Within r²SCAN, YBi2O4I in P4/mmm is found to have a total magnetic moment per atom of 0.00 μB per atom.
antiperovskite Sc3InC in Pm-3m was studied in GGA-PBE, where its average volume per atom equals 18.9 Å³ per atom.
Sc2RuAu in Fm-3m was studied in r²SCAN, where its E_form equals -0.71 eV atom⁻¹.
Within r2SCAN+U, Li5Ni13O18 in C2/m (remark: the magnetic order is undecided) is found to have a total magnetic moment per atom of 0.14 μB per atom.
tetragonal BiCoO3 in P4mm was studied in r2SCAN+U+rVV10, where its mass per unit volume equals 8.11 g/cm³ and its ΔE vs. competing phases equals 43 meV per atom.
Within GGA-PBE, NaHf2VF11 in C2/m is found to have a calculated smallest direct band-gap energy E_g,dir of 1.76 eV.
Within r2SCAN+U, CdVF4 in Cmmm (remark: the magnetic order is undecided) is found to have a total magnetic moment per atom of 0.50 μB per atom.
Within r²SCAN, CaRu2P2 in I4/mmm is found to have a shear modulus μ of 81.8 GPa and an elastic modulus of 194 GPa.